DFT results

Formula & Space group & Method & Result \\
\hline
cubic Rb$_2$PaUS$_6$ & No. 225 & r2SCAN+rVV10 & density-of-states mass of conduction electrons 3.2 mₑ; effective conduction band density of states (300 K) 1.5e+20 per cm³; energy of the next same-spin conduction band above the lowest conduction band 0.00 eV; effective mass of a hole (m*$_h$) 0.63 mₑ; hole density-of-states effective mass 3.2 mₑ; effective density of states in the valence band at room temperature 1.5e+20 per cm³ \\
orthorhombic Rb$_2$FeF$_5$ & No. 62 & r2SCAN+U & density-of-states mass of conduction electrons 28 mₑ; effective conduction band density of states (300 K) 3.7e+21 per cm³; energy of the next same-spin conduction band above the lowest conduction band 0.00 eV; hole density-of-states effective mass 28 mₑ; effective density of states in the valence band at room temperature 3.7e+21 per cm³; separation of the two highest valence bands in the VBM spin channel 0.00 eV \\
Sr2Cu2ZrSe5 & C2/m & r2SCAN & density-of-states mass of conduction electrons 0.64 mₑ; effective conduction band density of states (300 K) 1.3e+19 per cm³; splitting between the lowest and second-lowest conduction bands 1.17 eV; effective mass of a hole (m*$_h$) 0.73 mₑ; hole density-of-states effective mass 0.83 mₑ; effective density of states in the valence band at room temperature 1.9e+19 per cm³ \\
tetragonal Li$_2$NpF$_8$ & No. 139 & r2SCAN & density-of-states mass of conduction electrons 21 mₑ; effective conduction band density of states (300 K) 2.5e+21 per cm³; energy of the next same-spin conduction band above the lowest conduction band 0.00 eV; energy separation to the opposite-spin conduction band minimum 0.74 eV; effective mass of a hole (m*$_h$) 14 mₑ; hole density-of-states effective mass 10 mₑ \\
Rb2Hg2UBr6 & C2/m, No. 12 & r2SCAN+rVV10 & density-of-states mass of conduction electrons 10 mₑ; effective conduction band density of states (300 K) 7.9e+20 per cm³; energy of the next same-spin conduction band above the lowest conduction band 0.03 eV; hole density-of-states effective mass 14 mₑ; effective density of states in the valence band at room temperature 1.3e+21 per cm³; separation of the two highest valence bands in the VBM spin channel 0.04 eV \\
monoclinic Li$_2$CaHfSe$_4$ & No. 10 & r2SCAN & density-of-states mass of conduction electrons 0.95 mₑ; effective conduction band density of states (300 K) 2.3e+19 per cm³; splitting between the lowest and second-lowest conduction bands 1.49 eV; effective mass of a hole (m*$_h$) 0.67 mₑ; hole density-of-states effective mass 1.5 mₑ; effective density of states in the valence band at room temperature 4.8e+19 per cm³ \\
triclinic C$_{18}$H$_{16}$Cl$_2$N$_4$Pd & No. 2 & r2SCAN+rVV10 & density-of-states mass of conduction electrons 14 mₑ; effective conduction band density of states (300 K) 1.3e+21 per cm³; splitting between the lowest and second-lowest conduction bands 0.90 eV; effective mass of a hole (m*$_h$) 12 mₑ; hole density-of-states effective mass 13 mₑ; effective density of states in the valence band at room temperature 1.2e+21 per cm³ \\
orthorhombic RbSr$_2$CoO$_4$ & No. 63 & r2SCAN+U & density-of-states mass of conduction electrons 16 mₑ; effective conduction band density of states (300 K) 1.5e+21 per cm³; energy of the next same-spin conduction band above the lowest conduction band 0.00 eV; effective mass of a hole (m*$_h$) 5.7 mₑ; hole density-of-states effective mass 12 mₑ; effective density of states in the valence band at room temperature 1.1e+21 per cm³ \\
Dion–Jacobson CsNdTa$_2$O$_7$ & No. 123 & r2SCAN & density-of-states mass of conduction electrons 1.2 mₑ; effective conduction band density of states (300 K) 3.2e+19 per cm³; splitting between the lowest and second-lowest conduction bands 0.18 eV; effective mass of a hole (m*$_h$) 2.7 mₑ; hole density-of-states effective mass 4.8 mₑ; effective density of states in the valence band at room temperature 2.7e+20 per cm³ \\
NaNiAl3Cl12 & P21/c & r2SCAN+U+rVV10 & density-of-states mass of conduction electrons 18 mₑ; effective conduction band density of states (300 K) 1.9e+21 per cm³; energy of the next same-spin conduction band above the lowest conduction band 0.00 eV; energy separation to the opposite-spin conduction band minimum 2.48 eV; effective mass of a hole (m*$_h$) 27 mₑ; hole density-of-states effective mass 7.3 mₑ \\
tetragonal ordered Sn$_{0.8}$Ge$_{0.2}$Te & No. 79 & r2SCAN+rVV10 & density-of-states mass of conduction electrons 1.8 mₑ; effective conduction band density of states (300 K) 6.1e+19 per cm³; splitting between the lowest and second-lowest conduction bands 0.01 eV; effective mass of a hole (m*$_h$) 0.11 mₑ; hole density-of-states effective mass 0.36 mₑ; effective density of states in the valence band at room temperature 5.4e+18 per cm³ \\
monoclinic Sn$_2$Nb$_2$O$_7$ & No. 12 & r2SCAN & density-of-states mass of conduction electrons 2.3 mₑ; effective conduction band density of states (300 K) 9e+19 per cm³; splitting between the lowest and second-lowest conduction bands 0.08 eV; effective mass of a hole (m*$_h$) 0.80 mₑ; hole density-of-states effective mass 1.2 mₑ; effective density of states in the valence band at room temperature 3.4e+19 per cm³ \\
triclinic C$_{14}$H$_{12}$N$_2$O$_4$ & No. 2 & r2SCAN+rVV10 & density-of-states mass of conduction electrons 6.6 mₑ; effective conduction band density of states (300 K) 4.2e+20 per cm³; splitting between the lowest and second-lowest conduction bands 0.17 eV; effective mass of a hole (m*$_h$) 6.6 mₑ; hole density-of-states effective mass 5.7 mₑ; effective density of states in the valence band at room temperature 3.4e+20 per cm³ \\
hexagonal Rb$_6$CaO$_4$ & No. 186 & r2SCAN & density-of-states mass of conduction electrons 0.53 mₑ; effective conduction band density of states (300 K) 9.6e+18 per cm³; splitting between the lowest and second-lowest conduction bands 1.31 eV; effective mass of a hole (m*$_h$) 4.2 mₑ; hole density-of-states effective mass 3.9 mₑ; effective density of states in the valence band at room temperature 1.9e+20 per cm³ \\
monoclinic Ca$_2$ZnP$_2$ & No. 14 & r2SCAN & density-of-states mass of conduction electrons 2.7 mₑ; effective conduction band density of states (300 K) 1.1e+20 per cm³; splitting between the lowest and second-lowest conduction bands 0.00 eV; effective mass of a hole (m*$_h$) 0.72 mₑ; hole density-of-states effective mass 0.86 mₑ; effective density of states in the valence band at room temperature 2e+19 per cm³ \\
monoclinic BaYAuTe$_3$ & No. 11 & r2SCAN+rVV10 & density-of-states mass of conduction electrons 0.47 mₑ; effective conduction band density of states (300 K) 8.2e+18 per cm³; splitting between the lowest and second-lowest conduction bands 0.28 eV; effective mass of a hole (m*$_h$) 0.52 mₑ; hole density-of-states effective mass 0.81 mₑ; effective density of states in the valence band at room temperature 1.8e+19 per cm³ \\